Simulation summary

Q: What does optB88-vdW give for BiSF (P6$_3$mc, hexagonal) (lattice parameters set to BiSeF values)?
A: The elastic constant C33 is 9.57 GPa, the elastic constant C44 is 6.84 GPa, the Poisson's ratio (Hill average) is 0.274, the longitudinal speed of sound in a polycrystal is 2.404 km/s, the transverse speed of sound in a polycrystal is 1.342 km/s and the elastic Debye temperature is 153.5 K.

Q: What does PBEsol give for SnAu$_2$SbBi$_2$ (Cm, monoclinic) (at a pressure of 1 GPa)?
A: The density of states within about 0.2 eV of the Fermi level is 0.317 states/eV per atom.